Within PBE, CaGa2As2 (R-3m) (-1% uniaxial strain along [11-20]) (remark: without LO-TO splitting) is found to have a highest zone-center phonon of 264 cm⁻¹.
Fe5MnO8 (F-43m) was studied in SevenNet-l3i5 (machine-learned potential) (remark: without LO-TO splitting), where its highest zone-center phonon equals 626 cm⁻¹.
hcp Cu ((0001) biaxial strain, ε = +2%) was studied in PBEsol (remark: without LO-TO splitting), where its highest zone-center phonon equals 258 cm⁻¹.
Within PBEsol+D3(BJ), rhombohedral Sb2STe2 (R3m) (at 6 GPa) (remark: without LO-TO splitting) is found to have a highest zone-center phonon of 230 cm⁻¹.
orthorhombic Fe2PtPd (Pmmm) was studied in MACE-MPA-0 (machine-learned potential) (remark: without LO-TO splitting), where its highest zone-center phonon equals 203 cm⁻¹.
Within PBE, hexagonal LaCu2 (P6/mmm) (at 3 GPa) (remark: without LO-TO splitting) is found to have a highest zone-center phonon of 191 cm⁻¹.
L10 CoPt (P4/mmm) was studied in PBE (remark: without LO-TO splitting), where its highest zone-center phonon equals 216 cm⁻¹.
CdHgSSe (P3m1) (-1% biaxial strain in the (0001) plane) was studied in Stillinger-Weber (force field) (remark: without LO-TO splitting), where its highest zone-center phonon equals 348 cm⁻¹.
Within PET-OMat-S (machine-learned potential), tetragonal RbLi2CaSe4 (I4mm) (remark: without LO-TO splitting) is found to have a highest zone-center phonon of 435 cm⁻¹.
rhombohedral In2CN (R-3m) was studied in PBE (remark: without LO-TO splitting), where its highest zone-center phonon equals 485 cm⁻¹.
monoclinic As2S3 (C2/m) (in the unit cell of As2Se3) was studied in SevenNet-l3i5+D3(BJ) (machine-learned potential) (remark: without LO-TO splitting), where its highest zone-center phonon equals 338 cm⁻¹.
trigonal ordered GaSe0.25S0.75 (P3m1) was studied in PBE+D3(BJ) (remark: without LO-TO splitting), where its highest zone-center phonon equals 350 cm⁻¹.